Simulation summary

TiTa₃O₈ (space group P2/m, No. 10) | DFT-PBEsol | ⟨d_NN⟩ (Ta site, 6-fold coordination) 2.033 Å